DFT results

PET-OMat-S (machine-learned potential) predicts that TaW2Cu [Fm-3m, No. 225] has a formation energy of 0.4 eV/atom.
vdW-DF2 gives LaPt4NiGa2 [R-3m, No. 166] a volume of 19 Å³/atom.
r2SCAN predicts that ZnHg4S5 [P3m1, No. 156] has a density of 6.882 g/cm³, a mean distance to the nearest neighbour of 2.499 Å, a lattice constant a of 4.106 Å, a lattice constant c of 33.98 Å and a mean distance from the Zn site to its 4 nearest neighbours of 2.427 Å.
HSE06 predicts that Rb2Zn3Cd5P2As4 [Fmm2] has a calculated smallest direct gap of 0.912 eV.
MACE-MPA-0 (machine-learned potential) gives In4GaP4Sb [Imm2] an elastic Debye temperature of 252.3 K.
r2SCAN-L predicts that YbRu3B2 [P6/mmm, No. 191] has a formation energy of -0.4 eV/atom.
PBEsol predicts that CuPtNi2Al2 [Amm2, No. 38] (ε_[001] = +1.6%, uniaxial) has a volume of 12 Å³/atom.
MACE-MPA-0 (machine-learned potential) gives NaO2Br [C2/c, No. 15] a shear modulus (Hill average) of 14.55 GPa, a Young's modulus (Hill average) of 36.67 GPa, a Poisson's ratio (Hill average) of 0.260, a longitudinal speed of sound in a polycrystal of 3.670 km/s, a transverse speed of sound in a polycrystal of 2.089 km/s and an elastic Debye temperature of 269.9 K.